First-principles data

According to r²SCAN on r²SCAN+rVV10 geometries, an M-phase (P21/c) HfO2 (-111) film with 6 layers of metal ions and vacuum on both sides (with 2 H2O taken up on each face, doped with 1 La for Hf and 1 interstitial H per 44 Å² cell, dopants in the outermost cation layer) (remark: not checked against measurements) has a solution energy (taking up hexagonal La2O3 and H2O and giving off monoclinic HfO2) of -0.658 eV per La.
According to r²SCAN on r²SCAN+rVV10 geometries, a freestanding anatase-phase (I41/amd) TiO2 nanosheet with (101) faces and 6 cation layers (2×1 cell, bare, 2 La on Ti sites and 1 O vacancy per 39 Å² cell, dopants in the middle layers) (remark: not checked against measurements) has a solution energy (taking up hexagonal La2O3 and giving off rutile TiO2) of 0.443 eV per La and a magnitude of the change on doping in the vacuum-level step of 0.58 eV.